First-principles data

AlMe2Cl adsorbed on bare monoclinic HfO2(001), associative (non-dissociative) adsorption at 0.95 nm⁻² by r2SCAN+rVV10 (remark: not checked against measurements; the surface is metastable, as it has a lower form; a bond of the surface opens) => adsorption energy (against half a free [AlMe2Cl]2 molecule) -2.67 eV
one H2O molecule on free-standing monolayer 1H-WS2 with two S vacancies, one in each face and as close as they can be by HSE06-D3(BJ) on r2SCAN+rVV10 geometries (remark: r2SCAN+rVV10 missed its lab check on the few such cases measured; the molecule can also react with the sheet) => adsorption energy (in its physisorption well, negative if bound) -0.238 eV
bare (11-20) face of AlN, reaction InCH3(g) → InCH3* (adsorption of a growth species), simulation box cross-sectional area: 1.07 nm2 by r2SCAN+rVV10 (remark: not checked against measurements) => adsorption energy (negative if bound) -2.44 eV
single CH₄ molecule on freestanding graphene with a pore formed by removing two fused rings (ten carbons) and capping each of the 8 edge atoms with one H by RPBE-D3(0) on r2SCAN+rVV10 geometries (remark: r2SCAN+rVV10 missed its lab check on the few such cases measured) => adsorption energy (in its physisorption well, negative if bound) -0.174 eV
AlMe3 adsorbed on bare Ta(110), coverage 0.81 per nm², intact by vdW-DF2 (remark: the same calculation in r2SCAN+rVV10 missed its lab check; at best metastable, as a reacted form is lower in r2SCAN+rVV10) => adsorption energy (against half a free Al2Me6 molecule) -0.57 eV
BH3 adsorbed on bare anatase TiO2(101), coverage 0.86 per nm², intact by rev-vdW-DF2//r2SCAN+rVV10 (remark: not checked against measurements) => adsorption energy (against half a free B2H6 molecule) -0.43 eV
trimethylaluminium adsorbed on the Si(111) surface with each topmost Si bonded to a single F, associative (non-dissociative) adsorption at 0.87 nm⁻² by ωB97M-V//r2SCAN+rVV10 (remark: not checked against measurements; an idealized termination) => adsorption energy (against half a free Al2Me6 molecule) 0.09 eV
AlCl₃ on alpha-cristobalite SiO₂(101) bearing 4.9 surface OCH₃ groups per nm², associative (non-dissociative) adsorption at 0.61 nm⁻² by RPBE-D3//r2SCAN+rVV10 (remark: not checked against measurements; at best metastable, as a reacted form is lower in r2SCAN+rVV10) => adsorption energy (against half a free Al2Cl6 molecule) -0.73 eV
clean GaAs(001)(2×4)-β2, reaction As4(g) → As4* (adsorption of a growth species), slab model with a 2.55 nm² lateral cell by r2SCAN+rVV10 (remark: not checked against measurements) => adsorption energy (negative if bound) -0.90 eV
atomic H on the Si-terminated C54-TiSi2(111) surface, axes a < b < c, 1.5 H atoms/nm², most stable site by r2SCAN+rVV10 on rescaled rev-vdW-DF2 geometries (remark: the same calculation in rev-vdW-DF2 missed its lab check on pure metals; the clean surface is partly reconstructed) => adsorption energy (H taken from gaseous ½ H2, negative if exothermic) -0.32 eV
clean GaN(0001)-2×2 with Ga adatoms, reaction AlCH3(g) → AlCH3* (adsorption of a growth species), 1.05 nm² cell by HSE06-D3(BJ)//r2SCAN+rVV10 (remark: not checked against measurements) => adsorption energy (negative if bound) -3.17 eV
one He atom on free-standing monolayer h-BN with a triangular nine-atom hole (six B and three N) whose 9 rim atoms each carry one H by HSE06-D3(BJ) on r2SCAN+rVV10 geometries (remark: r2SCAN+rVV10 missed its lab check on the few such cases measured) => adsorption energy (in its physisorption well, negative if bound) -0.023 eV
clean GaP(110), reaction GaCH3(g) → GaCH3* (adsorption of a growth species), 1.25 nm² cell by RPBE//r2SCAN+rVV10 (remark: not checked against measurements) => adsorption energy (negative if bound) -1.29 eV
AlCl₃ adsorbed on the clean adatom–rest-atom reconstructed Ge(111)-(2×2) surface, associative (non-dissociative) adsorption at 0.60 nm⁻² by ωB97M-V//r2SCAN+rVV10 (remark: the same calculation in r2SCAN+rVV10 missed its lab check) => adsorption energy (against half a free Al2Cl6 molecule) -1.10 eV
AlCl₃ adsorbed on hydroxylated monoclinic ZrO₂(001) with 7.5 × 10¹⁴ bridging OH per cm², associative (non-dissociative) adsorption at 0.93 nm⁻² by RPBE-D3//r2SCAN+rVV10 (remark: not checked against measurements) => adsorption energy (against half a free Al2Cl6 molecule) -1.53 eV
AlCl₃ adsorbed on a bare RuO₂(110) slab, associative (non-dissociative) adsorption at 0.85 nm⁻² by rev-vdW-DF2 (remark: the same calculation in r2SCAN+rVV10 missed its lab check) => adsorption energy (against half a free Al2Cl6 molecule) -2.34 eV
one Ne atom on free-standing monolayer h-BN with a triangular nine-atom hole (six B and three N) whose 9 rim atoms each carry one H by HSE06-D3(BJ) on r2SCAN+rVV10 geometries (remark: r2SCAN+rVV10 missed its lab check on the few such cases measured) => adsorption energy (in its physisorption well, negative if bound) -0.043 eV
N adsorbed on Pt(111), 2.1 nitrogen atoms per square nanometre, energetically most favourable site by rev-vdW-DF2 (remark: this method missed its lab check on pure metals) => adsorption energy (N taken from gaseous NH3 minus 3/2 H2, negative if exothermic) 1.01 eV
S adsorbed on Cu(110), 1.8 sulfur atoms per square nanometre, energetically most favourable site by RPBE on rescaled rev-vdW-DF2 geometries (remark: the same calculation in rev-vdW-DF2 missed its lab check on pure metals) => adsorption energy (S taken from gaseous H2S minus H2, negative if exothermic) -1.16 eV
AlCl₃ adsorbed on a freestanding MoS₂ monolayer with one S vacancy per 16 top-layer S sites, associative (non-dissociative) adsorption at 0.72 nm⁻² by ωB97M-V//r2SCAN+rVV10 (remark: not checked against measurements) => adsorption energy (against half a free Al2Cl6 molecule) -0.23 eV
AlCl₃ adsorbed on a bare ZrN(100) slab, associative (non-dissociative) adsorption at 0.73 nm⁻² by vdW-DF2 (remark: the same calculation in r2SCAN+rVV10 missed its lab check) => adsorption energy (against half a free Al2Cl6 molecule) -2.29 eV
AlCl₃ on amorphous Si₃N₄ (4.3 NH₂ and 4.3 NH per nm²), associative (non-dissociative) adsorption at 0.86 nm⁻² by r2SCAN+rVV10 (remark: not checked against measurements; one small patch, and a learned potential made the glass; the surface is metastable, as it has a lower form) => adsorption energy (against half a free Al2Cl6 molecule) -1.81 eV
clean Ge-terminated Si(001)-(2×1), reaction As2(g) → As2* (adsorption of a growth species), slab model with a 2.36 nm² lateral cell by RPBE//r2SCAN+rVV10 (remark: not checked against measurements) => adsorption energy (negative if bound) -1.82 eV
atomic Cl on the Al/Ni-terminated NiAl(110) surface, 1.4 Cl atoms/nm², most stable site by RPBE on rescaled rev-vdW-DF2 geometries (remark: the same calculation in rev-vdW-DF2 missed its lab check on pure metals) => adsorption energy (Cl taken from gaseous HCl minus ½ H2, negative if exothermic) -0.65 eV